Compound  Symmetry  Functional  Mean distance from the Ag site to its 8 nearest neighbours [Å]
Au3AgSn4  P2/m, monoclinic  DFT (PBE)  2.912
Au2AgInSn4  P2/m, monoclinic  DFT (r2SCAN)  2.851